DFT results

TaNbSe4 (P-6m2) was studied in r2SCAN+rVV10, where its average Bader charge of Ta equals 1.64 e, its average Bader charge of Nb equals 1.53 e and its average Bader charge of Se equals -0.79 e.
Within DFT-r2SCAN, SnCs2Ge3O9 (P6_3/m) is found to have an average Bader charge of Cs of 0.89 e, an average Bader charge of Sn of 2.70 e, an average Bader charge of Ge of 2.48 e and an average Bader charge of O of -1.32 e.
Sr2Zn3P2O14Te2 (P2_1/c) was studied in DFT-r2SCAN, where its average Bader charge of Sr equals 1.69 e, its average Bader charge of Zn equals 1.39 e, its average Bader charge of P equals 3.86 e, its average Bader charge of Te equals 2.38 e and its average Bader charge of O equals -1.43 e.
C18H17NO4 (P2_1) was studied in r2SCAN+rVV10, where its average Bader charge of C equals 0.27 e, its average Bader charge of H equals 0.07 e, its average Bader charge of O equals -1.18 e and its average Bader charge of N equals -1.26 e.
Within DFT-r2SCAN, Cr4ZnC2As (P-6m2) is found to have an average Bader charge of Cr of 1.10 e, an average Bader charge of Zn of -0.41 e, an average Bader charge of C of -1.59 e and an average Bader charge of As of -0.79 e.
Within r2SCAN+rVV10, rubidium gold chloride (Rb4AuCl3) (Cmmm) is found to have an average Bader charge of Rb of 0.84 e, an average Bader charge of Au of -0.78 e and an average Bader charge of Cl of -0.85 e.
Within DFT-r2SCAN, barium zinc silicide (Ba2Zn5Si3) (P4mm) is found to have an average Bader charge of Ba of 1.21 e, an average Bader charge of Zn of -0.03 e and an average Bader charge of Si of -0.75 e.
samarium nickel boride (SmNi2B2) (C2/c) was studied in DFT-r2SCAN, where its average Bader charge of Sm equals 1.60 e, its average Bader charge of Ni equals -0.27 e and its average Bader charge of B equals -0.53 e.
Within DFT-r2SCAN, CrNi9Ga2 (P4/mmm) is found to have an average Bader charge of Cr of 0.87 e, an average Bader charge of Ni of -0.20 e and an average Bader charge of Ga of 0.45 e.
Within DFT-r2SCAN, the Mg-Ag-Ga compound Mg5Ag2Ga2 (C2/m) is found to have an average Bader charge of Mg of 1.44 e, an average Bader charge of Ag of -2.15 e and an average Bader charge of Ga of -1.45 e.
Within DFT-r2SCAN, Ni3Ge4 (C2/m) is found to have an average Bader charge of Ni of -0.22 e and an average Bader charge of Ge of 0.17 e.
Within r2SCAN+U, Hg2NiTeO6 (R-3) is found to have an average Bader charge of Hg of 1.12 e, an average Bader charge of Ni of 1.42 e, an average Bader charge of Te of 3.38 e and an average Bader charge of O of -1.18 e.
Within DFT-r2SCAN, Ag5Au6Ga (Cmmm) is found to have an average Bader charge of Ag of 0.20 e, an average Bader charge of Au of -0.27 e and an average Bader charge of Ga of 0.61 e.
nickel zirconium sulfide (Ni3ZrS3) (R-3) was studied in DFT-r2SCAN, where its average Bader charge of Ni equals 0.39 e, its average Bader charge of Zr equals 1.89 e and its average Bader charge of S equals -1.02 e.
Within r2SCAN+U, RbZnPuF6 (Imma) is found to have an average Bader charge of Rb of 0.92 e, an average Bader charge of Zn of 1.51 e, an average Bader charge of Pu of 2.33 e and an average Bader charge of F of -0.79 e.
the Ti-Nb-Ir compound TiNb4Ir5 (P4/mmm) was studied in DFT-r2SCAN, where its average Bader charge of Ti equals 1.56 e, its average Bader charge of Nb equals 1.23 e and its average Bader charge of Ir equals -1.30 e.
Within DFT-r2SCAN, silver indium fluoride (Ag4InF7) (P-1) is found to have an average Bader charge of Ag of 0.74 e, an average Bader charge of In of 2.21 e and an average Bader charge of F of -0.74 e.
Within DFT-r2SCAN, potassium strontium vanadium oxide (KSrVO4) (Pnma) is found to have an average Bader charge of K of 0.85 e, an average Bader charge of Sr of 1.67 e, an average Bader charge of V of 2.21 e and an average Bader charge of O of -1.18 e.
magnesium rhodium oxide (Mg2Rh3O8) (C2/m) was studied in DFT-r2SCAN, where its average Bader charge of Mg equals 1.76 e, its average Bader charge of Rh equals 1.61 e and its average Bader charge of O equals -1.04 e.
the Ti-Pd-Cu compound Ti2Pd3Cu3 (R32) was studied in DFT-r2SCAN, where its average Bader charge of Ti equals 1.49 e, its average Bader charge of Pd equals -0.77 e and its average Bader charge of Cu equals -0.23 e.
Within r2SCAN+rVV10, cesium praseodymium mercury selenide (CsPrHgSe3) (Cmcm) is found to have an average Bader charge of Cs of 0.81 e, an average Bader charge of Pr of 1.90 e, an average Bader charge of Hg of 0.23 e and an average Bader charge of Se of -0.98 e.
Within DFT-r2SCAN, the Co-Pt-Zn compound CoPtZn2 (P4/mmm) is found to have an average Bader charge of Co of 0.22 e, an average Bader charge of Pt of -1.02 e and an average Bader charge of Zn of 0.40 e.
magnesium mercury cadmium selenide (MgHg2Cd2Se5) (I-4m2) was studied in r2SCAN+rVV10, where its average Bader charge of Mg equals 1.65 e, its average Bader charge of Hg equals 0.44 e, its average Bader charge of Cd equals 0.81 e and its average Bader charge of Se equals -0.83 e.
Within DFT-r2SCAN, GaHf4C2As (P-6m2) is found to have an average Bader charge of Hf of 1.76 e, an average Bader charge of Ga of -1.13 e, an average Bader charge of C of -2.25 e and an average Bader charge of As of -1.42 e.
Within DFT-r2SCAN, the La-Pt-In compound La6Pt13In4 (Im-3m) is found to have an average Bader charge of La of 1.61 e, an average Bader charge of Pt of -0.93 e and an average Bader charge of In of 0.59 e.
the La-Cu-Ga compound LaCuGa2 (Cmmm) was studied in DFT-r2SCAN, where its average Bader charge of La equals 1.48 e, its average Bader charge of Cu equals -0.52 e and its average Bader charge of Ga equals -0.48 e.
Within r2SCAN+rVV10, C8H15FN6O4S (P-1) is found to have an average Bader charge of C of 0.98 e, an average Bader charge of H of 0.32 e, an average Bader charge of O of -1.30 e, an average Bader charge of N of -1.34 e, an average Bader charge of S of 1.30 e and an average Bader charge of F of -0.68 e.
Within DFT-r2SCAN, cerium europium platinum germanide (CeEuPt2Ge4) (Amm2) is found to have an average Bader charge of Ce of 1.58 e, an average Bader charge of Eu of 1.41 e, an average Bader charge of Pt of -1.27 e and an average Bader charge of Ge of -0.11 e.
Within DFT-r2SCAN, Ba2PtCuAl4 (Amm2) is found to have an average Bader charge of Ba of 1.16 e, an average Bader charge of Pt of -3.71 e, an average Bader charge of Cu of -2.17 e and an average Bader charge of Al of 0.89 e.
Rb8ZrMo6O24 (C2/m) was studied in DFT-r2SCAN, where its average Bader charge of Rb equals 0.89 e, its average Bader charge of Zr equals 2.75 e, its average Bader charge of Mo equals 2.69 e and its average Bader charge of O equals -1.08 e.
Within r2SCAN+rVV10, Ba5Bi2P (Pnma) is found to have an average Bader charge of Ba of 1.13 e, an average Bader charge of Bi of -1.86 e and an average Bader charge of P of -1.93 e.
Within DFT-r2SCAN, vanadium germanide (VGe2) (P6_222) is found to have an average Bader charge of V of 0.95 e and an average Bader charge of Ge of -0.47 e.